Calculated properties

We ran DFT-r2SCAN on VRuB₃ in Cmcm and found that its width of the photon-energy interval showing hyperbolic behaviour is 0.00 eV, its CIELAB chroma C*ab is 3, its CIELAB lightness is 78, its CIE a* is 2, its b* value is 2 and its lowest of the three principal plasma energies is 2.93 eV. We ran r2SCAN+rVV10 on Y4CdTe3 in Pm-3m and found that its width of the photon-energy interval showing hyperbolic behaviour is 0.00 eV, its CIELAB chroma C*ab is 2, its CIELAB lightness is 59, its CIE a* is 2, its b* value is 0.00 and its lowest of the three principal plasma energies is 2.78 eV. We ran DFT-r2SCAN on CaCu5-type SrCu₅ and found that its width of the photon-energy interval showing hyperbolic behaviour is 0.00 eV, its CIELAB chroma C*ab is 6, its CIELAB lightness is 82, its CIE a* is 0.00, its b* value is 6 and its lowest of the three principal plasma energies is 4.81 eV. When MgNiAl₂ in Cmcm is calculated with DFT-r2SCAN, the width of the photon-energy interval showing hyperbolic behaviour is 0.00 eV, the CIELAB chroma C*ab is 4, the CIELAB lightness is 77, the CIE a* is 2, the b* value is -3 and the lowest of the three principal plasma energies is 4.48 eV. When PtZnAl in F-43m is calculated with DFT-r2SCAN, the width of the photon-energy interval showing hyperbolic behaviour is 0.00 eV, the CIELAB chroma C*ab is 12, the CIELAB lightness is 93, the CIE a* is -1, the b* value is 12 and the lowest of the three principal plasma energies is 8.18 eV. We ran r2SCAN+rVV10 on LiTlC₄ in Immm and found that its width of the photon-energy interval showing hyperbolic behaviour is 2.09 eV, its CIELAB chroma C*ab is 2, its CIELAB lightness is 84, its CIE a* is -1, its b* value is 2 and its lowest of the three principal plasma energies is 1.42 eV. When SrRh₂B₂ in Fddd is calculated with DFT-r2SCAN, the width of the photon-energy interval showing hyperbolic behaviour is 0.01 eV, the CIELAB chroma C*ab is 3, the CIELAB lightness is 75, the CIE a* is -2, the b* value is 2 and the lowest of the three principal plasma energies is 1.78 eV. When ScNiGa₅ in P4/mmm is calculated with r2SCAN+rVV10, the width of the photon-energy interval showing hyperbolic behaviour is 0.00 eV, the CIELAB chroma C*ab is 1, the CIELAB lightness is 82, the CIE a* is -1, the b* value is 0.00 and the lowest of the three principal plasma energies is 4.01 eV. We ran DFT-r2SCAN on BiTe in P-3m1 and found that its width of the photon-energy interval showing hyperbolic behaviour is 0.00 eV, its CIELAB chroma C*ab is 5, its CIELAB lightness is 85, its CIE a* is -1, its b* value is -5 and its planar-surface αs is 41 %. We ran r2SCAN+rVV10 on BaPd₂Bi₂ in P4/nmm and found that its width of the photon-energy interval showing hyperbolic behaviour is 0.00 eV, its CIELAB chroma C*ab is 20, its CIELAB lightness is 68, its CIE a* is 20, its b* value is 5 and its lowest of the three principal plasma energies is 1.79 eV. We ran DFT-r2SCAN on Mg₂Ir₅GaB₂ in P4/mbm and found that its width of the photon-energy interval showing hyperbolic behaviour is 0.00 eV, its CIELAB chroma C*ab is 2, its CIELAB lightness is 72, its CIE a* is 2, its b* value is -1 and its lowest of the three principal plasma energies is 3.98 eV. When LuIrP in Pnma is calculated with DFT-r2SCAN, the width of the photon-energy interval showing hyperbolic behaviour is 0.00 eV, the CIELAB chroma C*ab is 4, the CIELAB lightness is 72, the CIE a* is 4, the b* value is 3 and the lowest of the three principal plasma energies is 2.22 eV. We ran r2SCAN+D4 on ZrTe₂Se in P2₁/m and found that its width of the photon-energy interval showing hyperbolic behaviour is 0.00 eV, its CIELAB chroma C*ab is 3, its CIELAB lightness is 72, its CIE a* is 0.00, its b* value is 3 and its LSPR quality factor −ε′/ε″ (λ = 633 nm) is 0.00. We ran DFT-r2SCAN on GeNbS₄ in Amm2 and found that its width of the photon-energy interval showing hyperbolic behaviour is 0.00 eV, its CIELAB chroma C*ab is 7, its CIELAB lightness is 56, its CIE a* is -1, its b* value is -6 and its planar-surface αs is 76 %. We ran r2SCAN+rVV10 on HfZrSiCl₂ in P3m1 and found that its width of the photon-energy interval showing hyperbolic behaviour is 1.29 eV, its CIELAB chroma C*ab is 13, its CIELAB lightness is 64, its CIE a* is 1, its b* value is 13 and its lowest of the three principal plasma energies is 0.51 eV. We ran DFT-r2SCAN on MgTi5N6 in C2/m and found that its width of the photon-energy interval showing hyperbolic behaviour is 0.00 eV, its CIELAB chroma C*ab is 44, its CIELAB lightness is 66, its CIE a* is 29, its b* value is 34 and its lowest of the three principal plasma energies is 4.22 eV.